{"compound": "clean InN(0001)-2×2 with In adatoms", "system": "neutral Ge atom on In's site, 1.30 nm² cell", "method": "r2SCAN+rVV10", "remark": "the polar slab has an unscreened field", "mean length of the Ge atom's bonds to the host (in an adatom's place) [Å]": 2.64, "mean length of the Ge atom's bonds to the host (in the top atomic layer (a site that bears an adatom)) [Å]": 2.14, "mean nearest-neighbour Ge–host distance at a threefold site of the top atomic layer [Å]": 1.83, "average bond length between Ge in the third atomic layer and its host neighbors [Å]": 1.91, "average Ge bond length to host neighbours, 5th atomic layer [Å]": 1.90}